Calculated properties

Crystal, Symmetry, Functional, Formation enthalpy [eV per atom]
Sc₂Ru₅AlSi₂, "P4/mbm, No. 127", r2SCAN meta-GGA, -0.8
Ag₂CuAsS₄, "I4̄, No. 82", r2SCAN meta-GGA, -0.2